Relaxed structures from a DFT study of the reaction O-Co(iPr-amd)* + N2H4 → O-Co(NHNH2)* + HiPr-amd (co-reactant's ligand exchange; following O-H* + Co(iPr-amd)2 → O-Co(iPr-amd)* + HiPr-amd; the grafted Co is bonded to one O and one OH of the surface; iPr-amd = N,N'-diisopropylacetamidinato) on α-cristobalite SiO2(101) with 4.9 single silanols per nm²

They can include metastable forms and reference structures, such as a clean host or a free molecule. Learned potentials proposed many of the starting structures, and made any amorphous part.

A slab (C8CoH36N4O64Si32, net moment 1 μB), relaxed in r2SCAN+rVV10 with the first 40 atoms held:
145
Lattice="12.8567 0 0 -2.0524 12.6918 0 0 0 25" pbc="T T F"
H 7.08 2.814 6
H 3.353 5.987 6
H -0.375 9.16 6
H 8.755 12.333 6
H 1.73 0.184 6.474
H 10.859 3.357 6.474
H 7.132 6.53 6.474
H 3.405 9.703 6.474
O 5.86 1.102 7.332
O 2.133 4.275 7.332
O 11.262 7.448 7.332
O 7.535 10.621 7.332
Si 6.589 2.542 7.355
Si 2.862 5.715 7.355
Si -0.866 8.888 7.355
Si 8.264 12.061 7.355
Si 2.254 0.294 7.843
O 9.266 0.518 7.774
Si 11.383 3.467 7.843
O 5.539 3.691 7.774
Si 7.656 6.64 7.843
O 1.812 6.864 7.774
Si 3.929 9.813 7.843
O 10.942 10.037 7.774
O 0 2.816 7.898
O 9.129 5.989 7.898
O 5.402 9.162 7.898
O 1.675 12.335 7.898
Si 5.232 0.017 8.345
O 2.383 1.84 8.29
Si 1.505 3.19 8.345
O 11.512 5.013 8.29
Si 10.634 6.363 8.345
O 7.785 8.186 8.29
Si 6.907 9.536 8.345
O 4.058 11.358 8.29
O 7.806 2.577 8.414
O 4.078 5.75 8.414
O 0.351 8.923 8.414
O 9.48 12.096 8.414
Si 9.105 1.721 8.85
Si 10.777 11.238 8.85
O 10.408 2.675 8.864
Si 5.376 4.891 8.859
O 6.681 5.844 8.865
Si 1.65 8.072 8.866
O 2.961 9.013 8.861
O -0.776 12.192 8.864
O 5.297 0.624 9.834
O 1.524 3.816 9.833
O 10.655 6.996 9.827
O 6.94 10.165 9.825
O 8.908 1.157 10.35
O 10.536 10.666 10.338
O 5.172 4.334 10.367
O 1.445 7.585 10.397
O 0.03 2.158 11.232
O 9.168 5.328 11.218
O 5.477 8.473 11.223
Si 6.247 9.901 11.249
O 1.74 11.632 11.201
Si 4.587 0.343 11.252
Si 0.848 3.557 11.27
Si 9.964 6.74 11.255
O 3.574 1.579 11.514
O -0.144 4.783 11.616
O 8.94 7.944 11.585
O 5.217 11.107 11.553
Si 9.358 1.366 11.889
Si 5.605 4.513 11.919
Si 11.028 10.858 11.868
Si 1.874 7.792 11.953
O -0.361 10.246 12.064
O 10.824 0.755 12.151
O 7.093 3.945 12.171
O 3.35 7.177 12.182
O 9.464 2.928 12.287
O 5.671 6.072 12.342
O -1.72 12.424 12.262
O 5.725 0.358 12.417
Si 12.374 1.117 12.372
O 2.001 3.512 12.407
Si 8.644 4.314 12.378
O 11.111 6.742 12.395
Si 4.907 7.492 12.392
O 7.391 9.929 12.391
Si 1.145 10.741 12.45
O 1.964 9.324 12.452
Si 3.328 2.634 12.713
Si 8.714 9.065 12.733
Si 5.026 12.209 12.724
O 8.298 0.573 12.813
O 4.575 3.663 12.843
Si -0.406 5.907 12.755
O 9.976 10.068 12.818
O 0.836 6.93 12.855
O -0.249 1.806 13.836
O 8.886 5.035 13.825
O 5.159 8.24 13.826
O 1.256 11.63 13.765
H 3.063 0.782 13.93
O 3.061 1.763 14.07
H 6.074 8.235 14.144
O 8.38 8.322 14.148
H 4.835 10.483 14.126
H 0.644 1.713 14.193
H 9.796 5.003 14.152
O -0.744 5.166 14.17
H 8.647 7.397 14.223
O 4.908 11.446 14.157
H -0.432 4.259 14.268
H -0.61 8.962 14.306
H 5.027 0.731 14.75
H -1.302 11.434 14.828
H 10.853 8.339 15.194
C -0.971 8.679 15.296
Co 1.871 11.269 15.534
N 5.038 0.195 15.616
H 10.098 10.749 15.57
H -0.362 7.847 15.654
C -1.726 11.048 15.758
H 3.961 12.667 15.79
H 4.253 8.968 16.153
C -0.892 9.871 16.247
H 3.788 1.565 16.296
N 0.481 10.307 16.408
H -1.718 11.855 16.493
N 4.61 1.1 16.675
H 5.097 11.283 16.778
C 4.118 8.808 17.225
H -1.278 9.556 17.226
H 3.376 8.016 17.347
N 2.436 10.614 17.301
H 4.27 0.48 17.408
C 1.286 9.949 17.401
H 5.065 8.456 17.642
C 4.766 11.156 17.812
C 3.667 10.105 17.895
H 0.663 7.995 18.013
H 4.427 12.118 18.199
H 5.635 10.841 18.391
C 0.925 8.955 18.462
H 0.049 9.302 19.014
H 3.481 9.907 18.96
H 1.738 8.803 19.167

A slab (C8CoH36N4O64Si32, net moment 1 μB), relaxed in r2SCAN+rVV10 with the first 40 atoms held:
145
Lattice="12.8567 0 0 -2.0524 12.6918 0 0 0 25" pbc="T T F"
H 7.08 2.814 6
H 3.353 5.987 6
H -0.375 9.16 6
H 8.755 12.333 6
H 1.73 0.184 6.474
H 10.859 3.357 6.474
H 7.132 6.53 6.474
H 3.405 9.703 6.474
O 5.86 1.102 7.332
O 2.133 4.275 7.332
O 11.262 7.448 7.332
O 7.535 10.621 7.332
Si 6.589 2.542 7.355
Si 2.862 5.715 7.355
Si -0.866 8.888 7.355
Si 8.264 12.061 7.355
Si 2.254 0.294 7.843
O 9.266 0.518 7.774
Si 11.383 3.467 7.843
O 5.539 3.691 7.774
Si 7.656 6.64 7.843
O 1.812 6.864 7.774
Si 3.929 9.813 7.843
O 10.942 10.037 7.774
O 0 2.816 7.898
O 9.129 5.989 7.898
O 5.402 9.162 7.898
O 1.675 12.335 7.898
Si 5.232 0.017 8.345
O 2.383 1.84 8.29
Si 1.505 3.19 8.345
O 11.512 5.013 8.29
Si 10.634 6.363 8.345
O 7.785 8.186 8.29
Si 6.907 9.536 8.345
O 4.058 11.358 8.29
O 7.806 2.577 8.414
O 4.078 5.75 8.414
O 0.351 8.923 8.414
O 9.48 12.096 8.414
Si 9.105 1.721 8.85
Si 10.776 11.238 8.85
O 10.408 2.675 8.864
Si 5.376 4.891 8.859
O 6.681 5.844 8.865
Si 1.65 8.072 8.866
O 2.961 9.013 8.861
O -0.776 12.191 8.865
O 5.3 0.625 9.834
O 1.525 3.816 9.832
O 10.655 6.995 9.827
O 6.941 10.163 9.826
O 10.528 10.668 10.338
O 8.908 1.157 10.35
O 5.172 4.334 10.367
O 1.445 7.586 10.397
O 0.036 2.151 11.23
O 9.172 5.323 11.218
O 5.486 8.466 11.227
O 1.747 11.625 11.188
Si 4.59 0.338 11.251
Si 0.85 3.553 11.269
Si 9.967 6.736 11.256
Si 6.253 9.895 11.252
O 3.576 1.571 11.517
O -0.146 4.775 11.615
O 8.943 7.938 11.589
O 5.22 11.097 11.561
Si 9.36 1.363 11.889
Si 5.606 4.51 11.919
Si 11.027 10.855 11.866
Si 1.875 7.791 11.953
O -0.361 10.241 12.045
O 10.827 0.753 12.151
O 7.095 3.942 12.169
O 3.352 7.178 12.18
O 9.464 2.925 12.291
O 5.67 6.067 12.347
O -1.719 12.419 12.268
O 5.728 0.349 12.417
Si 12.377 1.113 12.372
O 2.004 3.511 12.403
Si 8.646 4.312 12.378
O 11.115 6.737 12.395
Si 4.909 7.489 12.394
O 7.397 9.924 12.394
Si 1.142 10.741 12.437
O 1.96 9.323 12.455
Si 3.329 2.63 12.712
Si 8.72 9.06 12.738
Si 5.03 12.202 12.728
O 8.301 0.568 12.813
O 4.578 3.657 12.842
Si -0.403 5.9 12.754
O 9.982 10.061 12.821
O 0.84 6.922 12.852
O 1.237 11.644 13.743
O -0.245 1.807 13.834
O 8.886 5.034 13.825
O 5.157 8.236 13.83
H 3.056 0.784 13.93
O 3.059 1.764 14.072
H 6.071 8.233 14.149
H 4.839 10.482 14.14
H 0.649 1.719 14.188
H 9.796 5.001 14.153
O -0.739 5.158 14.169
H 8.65 7.391 14.226
O 8.389 8.318 14.154
O 4.914 11.446 14.165
H -0.435 4.247 14.261
H -0.568 8.93 14.286
H 5.036 0.758 14.728
H -1.322 11.355 14.897
H 10.939 8.239 15.193
C -0.892 8.606 15.276
Co 1.866 11.294 15.508
N 5.046 0.213 15.588
H -0.249 7.781 15.589
H 10.125 10.6 15.659
H 3.968 12.655 15.736
C -1.706 10.93 15.827
H 4.161 8.815 16.186
H 3.847 1.606 16.309
C -0.818 9.77 16.26
N 0.545 10.249 16.388
H -1.706 11.718 16.584
N 4.669 1.123 16.663
H -1.161 9.418 17.242
N 2.495 10.654 17.226
H 4.488 11.05 17.23
C 4.305 8.939 17.261
C 1.396 9.908 17.35
H 4.332 0.506 17.401
H 5.368 8.809 17.48
C 3.828 10.319 17.712
H 3.763 8.137 17.766
H 0.667 7.982 17.933
C 1.102 8.871 18.391
H 1.991 8.587 18.943
H 0.372 9.264 19.103
C 3.986 10.534 19.218
H 5.034 10.427 19.504
H 3.654 11.535 19.497
H 3.409 9.813 19.798

A slab (C8CoH36N4O64Si32, net moment 3 μB), relaxed in r2SCAN+rVV10 with the first 40 atoms held:
145
Lattice="12.8567 0 0 -2.0524 12.6918 0 0 0 25" pbc="T T F"
H 7.08 2.814 6
H 3.353 5.987 6
H -0.375 9.16 6
H 8.755 12.333 6
H 1.73 0.184 6.474
H 10.859 3.357 6.474
H 7.132 6.53 6.474
H 3.405 9.703 6.474
O 5.86 1.102 7.332
O 2.133 4.275 7.332
O 11.262 7.448 7.332
O 7.535 10.621 7.332
Si 6.589 2.542 7.355
Si 2.862 5.715 7.355
Si -0.866 8.888 7.355
Si 8.264 12.061 7.355
Si 2.254 0.294 7.843
O 9.266 0.518 7.774
Si 11.383 3.467 7.843
O 5.539 3.691 7.774
Si 7.656 6.64 7.843
O 1.812 6.864 7.774
Si 3.929 9.813 7.843
O 10.942 10.037 7.774
O 0 2.816 7.898
O 9.129 5.989 7.898
O 5.402 9.162 7.898
O 1.675 12.335 7.898
Si 5.232 0.017 8.345
O 2.383 1.84 8.29
Si 1.505 3.19 8.345
O 11.512 5.013 8.29
Si 10.634 6.363 8.345
O 7.785 8.186 8.29
Si 6.907 9.536 8.345
O 4.058 11.358 8.29
O 7.806 2.577 8.414
O 4.078 5.75 8.414
O 0.351 8.923 8.414
O 9.48 12.096 8.414
Si 9.111 1.723 8.845
Si 10.774 11.236 8.85
O 10.407 2.683 8.863
Si 5.378 4.892 8.853
O 6.679 5.85 8.863
Si 1.649 8.065 8.853
O 2.955 9.016 8.864
O -0.776 12.188 8.865
O 5.241 0.632 9.845
O 1.533 3.846 9.814
O 10.665 7.017 9.819
O 6.926 10.154 9.834
O 8.968 1.147 10.347
O 1.451 7.482 10.348
O 10.509 10.659 10.332
O 5.207 4.311 10.353
O 0.127 2.156 11.24
O 9.169 5.388 11.221
Si 4.585 0.392 11.306
Si 0.883 3.588 11.261
Si 9.987 6.785 11.255
O 5.458 8.563 11.333
Si 6.273 9.961 11.291
O 1.746 11.678 11.29
O -0.156 4.781 11.597
O 8.981 7.998 11.597
O 5.295 11.209 11.594
O 3.605 1.628 11.663
Si 11.077 10.834 11.839
Si 9.469 1.411 11.863
Si 5.681 4.535 11.886
Si 1.921 7.703 11.882
O -0.33 10.156 11.931
O 3.389 7.067 12.125
O 10.92 0.785 12.168
O 9.577 2.984 12.202
O 7.155 3.928 12.153
O 5.792 6.109 12.237
O -1.63 12.398 12.219
O 2.046 9.254 12.28
O 5.762 0.397 12.433
Si 12.491 1.102 12.376
O 2.048 3.631 12.374
Si 8.7 4.329 12.357
O 11.139 6.766 12.392
Si 4.924 7.46 12.397
O 7.444 9.986 12.409
Si 1.161 10.626 12.4
Si -0.391 5.906 12.737
Si 5.099 12.335 12.736
O 8.387 0.682 12.82
Si 3.357 2.769 12.792
O 4.64 3.764 12.85
O 0.875 6.908 12.84
Si 8.761 9.111 12.753
O 10.041 10.091 12.846
O -0.092 1.755 13.845
O 8.943 4.988 13.832
O 5.066 8.047 13.916
O 1.182 11.22 13.853
H 0.831 1.735 14.145
H 9.864 4.974 14.135
O 2.977 2.157 14.232
O -0.742 5.18 14.157
H 5.974 8.187 14.215
O 8.41 8.381 14.169
O 5.007 11.631 14.21
H -0.342 4.317 14.315
H 8.758 7.493 14.302
H 5.808 11.728 14.73
H 6.291 1.552 14.839
H 3.647 1.671 14.801
H 3.801 9.965 14.915
H 1.53 9.009 14.991
H 2.82 8.048 15.238
Co 2.056 11.726 15.417
H 4.977 3.616 15.5
N 2.276 8.804 15.649
H 6.728 3.703 15.664
N 3.111 9.986 15.667
N 4.7 0.944 15.934
C 5.953 1.704 15.869
C 5.829 3.22 16.053
H 0.562 0.057 16.253
H 3.628 9.961 16.54
H 8.002 1.558 16.568
H 7.085 0.039 16.664
C 7.024 1.122 16.789
H -0.586 10.427 16.754
C 3.893 0.869 17.022
N 1.082 12.485 16.983
H 5.729 3.506 17.101
C 0.776 0.346 17.284
H 0.984 1.418 17.298
H 3.492 2.852 17.685
H 6.801 1.323 17.84
C -0.376 10.743 17.779
C -0.085 12.237 17.807
H 12.742 0.16 17.887
C 3.828 1.902 18.105
H 0.48 10.17 18.137
H -1.242 10.505 18.398
H 4.812 2.072 18.539
H 0.113 12.531 18.848
H 3.142 1.608 18.896

A slab (C8CoH32N2O64Si32, net moment 1 μB), relaxed in r2SCAN+rVV10 with the first 40 atoms held:
139
Lattice="12.8567 0 0 -2.0524 12.6918 0 0 0 25" pbc="T T F"
H 7.08 2.814 6
H 3.353 5.987 6
H -0.375 9.16 6
H 8.755 12.333 6
H 1.73 0.184 6.474
H 10.859 3.357 6.474
H 7.132 6.53 6.474
H 3.405 9.703 6.474
O 5.86 1.102 7.332
O 2.133 4.275 7.332
O 11.262 7.448 7.332
O 7.535 10.621 7.332
Si 6.589 2.542 7.355
Si 2.862 5.715 7.355
Si -0.866 8.888 7.355
Si 8.264 12.061 7.355
Si 2.254 0.294 7.843
O 9.266 0.518 7.774
Si 11.383 3.467 7.843
O 5.539 3.691 7.774
Si 7.656 6.64 7.843
O 1.812 6.864 7.774
Si 3.929 9.813 7.843
O 10.942 10.037 7.774
O 0 2.816 7.898
O 9.129 5.989 7.898
O 5.402 9.162 7.898
O 1.675 12.335 7.898
Si 5.232 0.017 8.345
O 2.383 1.84 8.29
Si 1.505 3.19 8.345
O 11.512 5.013 8.29
Si 10.634 6.363 8.345
O 7.785 8.186 8.29
Si 6.907 9.536 8.345
O 4.058 11.358 8.29
O 7.806 2.577 8.414
O 4.078 5.75 8.414
O 0.351 8.923 8.414
O 9.48 12.096 8.414
Si 9.109 1.721 8.846
O 10.407 2.679 8.866
Si 5.376 4.892 8.86
O 6.681 5.845 8.864
Si 1.648 8.064 8.855
O 2.955 9.016 8.863
Si 10.78 11.236 8.857
O -0.778 12.196 8.861
O 5.24 0.657 9.845
O 1.505 3.857 9.803
O 10.654 7.005 9.823
O 6.945 10.162 9.828
O 8.933 1.136 10.341
O 1.443 7.475 10.343
O 5.188 4.335 10.371
O 10.579 10.666 10.353
O 1.691 11.647 11.138
O 0.081 2.164 11.229
Si 0.841 3.597 11.241
O 9.179 5.347 11.224
O 5.496 8.458 11.223
Si 4.523 0.357 11.264
Si 9.973 6.762 11.258
Si 6.27 9.878 11.256
O -0.199 4.785 11.583
O 8.958 7.97 11.594
O 5.228 11.076 11.571
O 3.558 1.568 11.724
Si 9.397 1.358 11.874
Si 5.636 4.521 11.92
Si 1.904 7.705 11.881
Si 11.071 10.865 11.889
O 3.379 7.086 12.119
O -0.331 10.234 12.123
O 10.864 0.768 12.168
O 7.121 3.938 12.171
O 2.029 9.261 12.245
O 9.483 2.921 12.256
O 2.035 3.658 12.316
O 5.735 6.078 12.342
O -1.682 12.434 12.262
O 5.684 0.269 12.443
Si 12.424 1.133 12.383
Si 8.675 4.312 12.369
O 11.121 6.77 12.397
Si 4.916 7.468 12.379
O 7.407 9.933 12.402
Si 1.219 10.668 12.384
Si -0.409 5.906 12.736
Si 5.054 12.19 12.716
O 8.308 0.565 12.78
Si 3.286 2.756 12.807
O 0.86 6.898 12.826
Si 8.742 9.086 12.752
O 10.001 10.092 12.834
O 4.607 3.699 12.862
O 1.521 11.397 13.747
O -0.184 1.839 13.83
O 8.951 4.991 13.829
O 5.104 8.221 13.818
H 0.748 1.876 14.112
H 9.879 4.983 14.112
O -0.765 5.167 14.147
O 2.727 2.234 14.233
H 6.995 2.366 14.215
H 6.005 8.22 14.17
O 8.405 8.356 14.169
H 4.709 10.558 14.214
O 4.852 11.514 14.189
H -0.396 4.287 14.288
H 8.773 7.478 14.312
Co 4.763 0 14.379
H 3.147 1.574 14.841
C 6.792 2.298 15.287
H 5.5 4.036 15.292
N 5.659 1.382 15.38
H -0.352 11.677 15.35
H 7.224 4.399 15.465
H 8.278 0.752 15.609
H 8.906 2.404 15.7
C 6.431 3.709 15.755
N 3.861 0.382 16.027
C 8.058 1.763 15.954
H 1.72 10.365 16.118
H 1.177 0.397 16.286
C 4.916 1.121 16.435
C -0.396 12.11 16.351
H 6.316 3.767 16.838
C 1.014 12.233 16.914
H 7.968 1.743 17.042
H -1.01 11.47 16.986
C 1.669 10.864 17.087
H 2.685 10.96 17.479
H 1.093 10.242 17.775
H 3.009 0.035 17.894
C 5.138 1.514 17.86
H 6.066 2.059 17.989
H 4.31 2.132 18.214
H 5.17 0.621 18.488

A slab (C8CoH32N2O64Si32, net moment 3 μB), relaxed in r2SCAN+rVV10 with the first 40 atoms held:
139
Lattice="12.8567 0 0 -2.0524 12.6918 0 0 0 25" pbc="T T F"
H 7.08 2.814 6
H 3.353 5.987 6
H -0.375 9.16 6
H 8.755 12.333 6
H 1.73 0.184 6.474
H 10.859 3.357 6.474
H 7.132 6.53 6.474
H 3.405 9.703 6.474
O 5.86 1.102 7.332
O 2.133 4.275 7.332
O 11.262 7.448 7.332
O 7.535 10.621 7.332
Si 6.589 2.542 7.355
Si 2.862 5.715 7.355
Si -0.866 8.888 7.355
Si 8.264 12.061 7.355
Si 2.254 0.294 7.843
O 9.266 0.518 7.774
Si 11.383 3.467 7.843
O 5.539 3.691 7.774
Si 7.656 6.64 7.843
O 1.812 6.864 7.774
Si 3.929 9.813 7.843
O 10.942 10.037 7.774
O 0 2.816 7.898
O 9.129 5.989 7.898
O 5.402 9.162 7.898
O 1.675 12.335 7.898
Si 5.232 0.017 8.345
O 2.383 1.84 8.29
Si 1.505 3.19 8.345
O 11.512 5.013 8.29
Si 10.634 6.363 8.345
O 7.785 8.186 8.29
Si 6.907 9.536 8.345
O 4.058 11.358 8.29
O 7.806 2.577 8.414
O 4.078 5.75 8.414
O 0.351 8.923 8.414
O 9.48 12.096 8.414
Si 9.106 1.719 8.853
O 10.406 2.676 8.865
Si 5.38 4.896 8.851
O 6.681 5.851 8.862
Si 1.649 8.064 8.853
O 2.954 9.018 8.862
Si 10.779 11.236 8.855
O -0.778 12.195 8.862
O 5.222 0.658 9.83
O 1.519 3.824 9.826
O 10.648 6.999 9.826
O 6.943 10.189 9.817
O 1.457 7.466 10.34
O 10.578 10.653 10.346
O 8.921 1.145 10.357
O 5.211 4.344 10.359
O 0.036 2.179 11.247
O 5.457 8.524 11.197
Si 6.257 9.929 11.243
Si 4.53 0.432 11.274
Si 0.834 3.59 11.263
O 9.189 5.347 11.259
Si 9.976 6.766 11.267
O 1.69 11.721 11.263
O 3.57 1.675 11.642
O -0.179 4.811 11.58
O 8.955 7.974 11.596
O 5.227 11.134 11.569
Si 9.39 1.355 11.894
Si 5.658 4.578 11.897
Si 1.92 7.72 11.873
Si 11.073 10.858 11.879
O 3.395 7.103 12.131
O -0.329 10.229 12.116
O 10.854 0.752 12.171
O 7.119 3.956 12.193
O 2.048 9.282 12.204
O -1.678 12.431 12.235
O 9.478 2.918 12.278
O 5.787 6.144 12.278
O 5.73 0.437 12.384
Si 12.413 1.117 12.383
O 1.974 3.61 12.406
Si 8.675 4.311 12.4
O 11.13 6.788 12.4
Si 4.931 7.51 12.355
O 7.397 9.953 12.388
Si 1.212 10.663 12.431
Si -0.394 5.93 12.734
Si 8.73 9.101 12.741
Si 5.003 12.267 12.688
O 8.325 0.555 12.83
Si 3.324 2.801 12.792
O 4.582 3.824 12.829
O 0.873 6.927 12.826
O 9.995 10.097 12.829
O 5.155 8.26 13.795
O -0.194 1.778 13.852
O 8.933 4.978 13.868
O 1.469 11.263 13.865
H 6.058 8.213 14.141
H 4.824 10.545 14.144
O 4.656 11.501 14.123
H 0.707 1.706 14.196
O 3.038 2.172 14.246
H 9.856 4.971 14.162
O -0.742 5.197 14.15
O 8.37 8.382 14.16
H 6.346 2.34 14.3
H -0.321 4.348 14.322
H 8.765 7.521 14.332
H 3.817 1.836 14.779
Co 2.763 12.114 14.896
C 6.261 2.307 15.391
H 6.564 4.435 15.35
H 4.869 3.975 15.547
H 7.902 0.897 15.585
N 5.23 1.286 15.629
H 8.392 2.596 15.603
C 5.891 3.724 15.836
C 7.627 1.892 15.936
H 1.162 9.952 16.614
H -0.396 11.988 16.707
C 4.796 0.883 16.847
N 2.248 12.354 16.802
H 5.995 3.861 16.913
H 7.636 1.882 17.029
C 1.515 10.211 17.616
H 2.545 9.865 17.717
C -0.012 12.209 17.705
C 1.43 11.717 17.817
H 1.981 0.596 17.863
H 4.205 2.61 17.944
C 4.832 1.728 18.083
H 5.844 2.081 18.278
H 0.899 9.686 18.348
H -0.651 11.717 18.441
H 1.812 11.955 18.819
H 4.48 1.18 18.953

A slab (CoH18N2O64Si32, net moment 1 μB), relaxed in r2SCAN+rVV10 with the first 40 atoms held:
117
Lattice="12.8567 0 0 -2.0524 12.6918 0 0 0 25" pbc="T T F"
H 7.08 2.814 6
H 3.353 5.987 6
H -0.375 9.16 6
H 8.755 12.333 6
H 1.73 0.184 6.474
H 10.859 3.357 6.474
H 7.132 6.53 6.474
H 3.405 9.703 6.474
O 5.86 1.102 7.332
O 2.133 4.275 7.332
O 11.262 7.448 7.332
O 7.535 10.621 7.332
Si 6.589 2.542 7.355
Si 2.862 5.715 7.355
Si -0.866 8.888 7.355
Si 8.264 12.061 7.355
Si 2.254 0.294 7.843
O 9.266 0.518 7.774
Si 11.383 3.467 7.843
O 5.539 3.691 7.774
Si 7.656 6.64 7.843
O 1.812 6.864 7.774
Si 3.929 9.813 7.843
O 10.942 10.037 7.774
O 0 2.816 7.898
O 9.129 5.989 7.898
O 5.402 9.162 7.898
O 1.675 12.335 7.898
Si 5.232 0.017 8.345
O 2.383 1.84 8.29
Si 1.505 3.19 8.345
O 11.512 5.013 8.29
Si 10.634 6.363 8.345
O 7.785 8.186 8.29
Si 6.907 9.536 8.345
O 4.058 11.358 8.29
O 7.806 2.577 8.414
O 4.078 5.75 8.414
O 0.351 8.923 8.414
O 9.48 12.096 8.414
Si 9.107 1.722 8.847
O 10.407 2.678 8.863
Si 5.376 4.887 8.851
O 6.676 5.848 8.865
Si 1.653 8.067 8.862
O 2.957 9.019 8.861
Si 10.777 11.238 8.853
O -0.776 12.191 8.864
O 5.283 0.672 9.812
O 1.53 3.835 9.823
O 10.664 7.009 9.822
O 6.877 10.169 9.835
O 8.935 1.151 10.349
O 5.182 4.262 10.329
O 10.535 10.677 10.347
O 1.499 7.517 10.379
Si 4.566 0.412 11.23
O 0.049 2.2 11.243
O 9.126 5.407 11.221
O 1.738 11.691 11.165
Si 0.86 3.603 11.267
Si 9.965 6.792 11.252
O 5.442 8.564 11.348
Si 6.239 9.974 11.302
O 3.545 1.631 11.52
O -0.139 4.831 11.594
O 8.978 8.028 11.568
O 5.242 11.193 11.669
Si 9.407 1.424 11.873
Si 5.632 4.488 11.867
Si 1.911 7.776 11.931
Si 11.052 10.889 11.869
O -0.339 10.268 12.041
O 7.117 3.917 12.146
O 10.856 0.795 12.177
O 9.534 2.998 12.202
O 5.72 6.067 12.169
O -1.688 12.457 12.242
O 3.372 7.165 12.275
O 2.003 9.335 12.304
O 5.716 0.461 12.373
Si 12.414 1.151 12.384
O 2.013 3.595 12.402
Si 8.655 4.343 12.354
O 11.108 6.771 12.398
Si 4.947 7.456 12.423
O 7.432 10.005 12.394
Si 1.179 10.741 12.38
Si 3.324 2.693 12.722
Si -0.401 5.942 12.743
Si 8.743 9.129 12.733
O 8.322 0.701 12.832
O 4.592 3.703 12.828
Si 5.02 12.372 12.753
O 0.837 6.974 12.85
O 10.017 10.113 12.852
O 1.337 11.553 13.747
O -0.186 1.825 13.847
O 8.889 5.011 13.825
O 5.309 7.957 13.937
H 3.211 0.928 14.089
O 3.005 1.881 14.094
H 9.799 4.974 14.15
H 6.259 8.035 14.122
O 8.366 8.365 14.129
H 0.726 1.767 14.169
O -0.73 5.2 14.158
O 4.825 11.718 14.246
H -0.379 4.31 14.28
H 8.777 7.508 14.287
Co 2.596 10.923 14.92
H 5.322 12.13 14.958
H 4.529 9.492 15.212
N 3.589 9.592 15.593
H 3.719 7.602 15.694
N 3.254 8.397 16.119
H 2.264 8.288 16.28

A slab (CoH18N2O64Si32, net moment 3 μB), relaxed in r2SCAN+rVV10 with the first 40 atoms held:
117
Lattice="12.8567 0 0 -2.0524 12.6918 0 0 0 25" pbc="T T F"
H 7.08 2.814 6
H 3.353 5.987 6
H -0.375 9.16 6
H 8.755 12.333 6
H 1.73 0.184 6.474
H 10.859 3.357 6.474
H 7.132 6.53 6.474
H 3.405 9.703 6.474
O 5.86 1.102 7.332
O 2.133 4.275 7.332
O 11.262 7.448 7.332
O 7.535 10.621 7.332
Si 6.589 2.542 7.355
Si 2.862 5.715 7.355
Si -0.866 8.888 7.355
Si 8.264 12.061 7.355
Si 2.254 0.294 7.843
O 9.266 0.518 7.774
Si 11.383 3.467 7.843
O 5.539 3.691 7.774
Si 7.656 6.64 7.843
O 1.812 6.864 7.774
Si 3.929 9.813 7.843
O 10.942 10.037 7.774
O 0 2.816 7.898
O 9.129 5.989 7.898
O 5.402 9.162 7.898
O 1.675 12.335 7.898
Si 5.232 0.017 8.345
O 2.383 1.84 8.29
Si 1.505 3.19 8.345
O 11.512 5.013 8.29
Si 10.634 6.363 8.345
O 7.785 8.186 8.29
Si 6.907 9.536 8.345
O 4.058 11.358 8.29
O 7.806 2.577 8.414
O 4.078 5.75 8.414
O 0.351 8.923 8.414
O 9.48 12.096 8.414
Si 9.106 1.72 8.849
O 10.407 2.676 8.864
Si 5.379 4.895 8.85
O 6.681 5.849 8.864
Si 1.649 8.066 8.859
O 2.956 9.017 8.861
Si 10.777 11.236 8.854
O -0.778 12.193 8.863
O 5.27 0.638 9.841
O 1.524 3.804 9.837
O 10.653 7.002 9.824
O 6.928 10.182 9.821
O 8.91 1.146 10.345
O 10.55 10.659 10.344
O 5.196 4.33 10.353
O 1.452 7.506 10.361
Si 4.531 0.361 11.246
O 0.013 2.159 11.244
O 9.174 5.351 11.235
O 5.449 8.522 11.219
O 1.686 11.656 11.174
Si 0.839 3.555 11.273
Si 9.973 6.762 11.261
Si 6.245 9.931 11.252
O 3.57 1.611 11.601
O -0.155 4.785 11.602
O 8.956 7.97 11.592
O 5.227 11.143 11.581
Si 9.361 1.369 11.882
Si 5.648 4.559 11.889
Si 1.902 7.738 11.905
Si 11.045 10.85 11.878
O 3.376 7.118 12.15
O -0.356 10.216 12.081
O 10.816 0.737 12.161
O 7.114 3.948 12.173
O 9.489 2.934 12.252
O 5.754 6.123 12.274
O 2.011 9.29 12.301
O -1.708 12.421 12.251
Si 12.372 1.102 12.377
O 1.983 3.526 12.418
Si 8.668 4.316 12.38
O 11.126 6.761 12.394
Si 4.919 7.502 12.372
O 7.394 9.947 12.388
Si 1.17 10.684 12.41
O 5.654 0.319 12.453
Si -0.398 5.91 12.743
Si 8.718 9.088 12.743
O 8.261 0.624 12.81
Si 3.35 2.726 12.761
O 4.584 3.778 12.823
O 0.859 6.916 12.839
O 9.983 10.085 12.836
Si 5.017 12.234 12.753
O -0.25 1.779 13.845
O 8.915 4.99 13.846
O 5.146 8.215 13.824
O 1.371 11.441 13.778
H 6.061 8.236 14.137
H 0.621 1.627 14.231
O 3.203 1.982 14.193
H 9.835 4.977 14.151
O -0.75 5.173 14.157
O 8.357 8.356 14.154
H 4.745 10.565 14.22
O 4.84 11.526 14.204
H -0.387 4.291 14.291
H 8.727 7.479 14.304
Co 4.476 0.15 14.409
H 3.782 2.376 15.024
N 5.425 1.178 15.591
H 5.498 3.2 15.824
H 6.33 1.026 16.02
N 4.856 2.43 16.001
H 4.617 2.435 16.99

A molecule (C8H18N2), relaxed in r2SCAN+rVV10:
28
C8H18N2
H -1.624 -1.756 0.712
C -2.48 0.829 -0.362
C -1.856 -0.446 -0.921
C -2.902 -1.382 -1.504
N -1.096 -1.166 0.091
C 0.121 -0.721 0.549
C 0.663 -1.515 1.716
N 0.692 0.259 -0.04
C 2.012 0.697 0.367
C 1.927 2.151 0.824
C 2.966 0.557 -0.817
H -3.213 0.588 0.412
H -2.99 1.386 -1.15
H -1.708 1.467 0.066
H -1.134 -0.168 -1.692
H -3.476 -0.877 -2.281
H -2.439 -2.27 -1.936
H -3.607 -1.703 -0.731
H 1.601 -2.002 1.447
H 0.865 -0.864 2.567
H -0.036 -2.288 2.032
H 2.418 0.104 1.2
H 2.911 2.532 1.104
H 1.529 2.768 0.017
H 1.26 2.249 1.683
H 3.966 0.912 -0.558
H 3.037 -0.484 -1.135
H 2.594 1.142 -1.66
